Calculated properties

According to DFT (PBEsol), Al3PSb2 (space group Imm2) has a volume of 26 Å³ per atom.
At the DFT (PBEsol) level, ZrTaCP (space group P4/mmm) shows an energy of formation of -0.6 eV per atom.